CdInAlO4 (space group R3m, no. 160), -1% [0001] uniaxial strain by PBE+D3 (remark: doubtful: the differences between the cells may be largely numerical noise or rounding) -> average electron effective mass 0.21 m_0